Rb4K2Hg2O [C2/m] by HSE06 => theoretical energy band gap 0.00 eV
Na3Nd2TbS6 [C2/m] by HSE06 (remark: 4f levels left out) => theoretical energy band gap 3.11 eV
K4LaAc3Te8 [R-3m] by r2SCAN+rVV10 => theoretical energy band gap 2.07 eV
Pr2Co7B3 [P6/mmm] by r²SCAN (remark: 4f levels left out) => theoretical energy band gap 0.00 eV
Fr3Br2Cl [P-3m1] by HSE06 => theoretical energy band gap 5.12 eV
CsCuPaTe4 [P21/m] by HSE06 => theoretical energy band gap 0.00 eV
C20H32O6 [C2] by HSE06 => theoretical energy band gap 5.52 eV
Rb3MoH7 [Fmm2] by HSE06 => theoretical energy band gap 3.24 eV
VCoCuAl [F-43m] by HSE06 => theoretical energy band gap 0.10 eV
Ag2MgGeO4 [I-4] by HSE06 => theoretical energy band gap 1.98 eV
Sr2SnTe4 [Ama2] by HSE06 => theoretical energy band gap 1.51 eV
Ba4SrHf5O15 [R-3m] by HSE06 => theoretical energy band gap 5.21 eV
K3PtF7 [P4/mbm] by HSE06 => theoretical energy band gap 4.88 eV
CuCo5Se8 [F-43m] by HSE06 => theoretical energy band gap 0.00 eV
Sr2CrPt3As4 [P-4m2] by r²SCAN => theoretical energy band gap 0.00 eV
Tl2Fe(SO4)2·6H2O Tutton salt by HSE06 => theoretical energy band gap 3.88 eV
LiTlSnBr6 [P-31c] by HSE06 => theoretical energy band gap 2.20 eV
Na3Ca(CO3)(PO4) [P2_1/m] by HSE06 => theoretical energy band gap 6.20 eV
Na2Pb3NpS6 [C2/m] by r2SCAN+rVV10 => theoretical energy band gap 1.28 eV
CsCeTa2O7 [P4/mmm] by r2SCAN+U => theoretical energy band gap 1.25 eV
yttrium chromite [R-3c] by HSE06 => theoretical energy band gap 4.55 eV
Ba2Cu2Te4O11Br2 [P-1] by r²SCAN => theoretical energy band gap 1.42 eV
YInTeS [R3m] by HSE06 => theoretical energy band gap 1.32 eV
In2NpSbO8 [Cmmm] by HSE06 => theoretical energy band gap 3.15 eV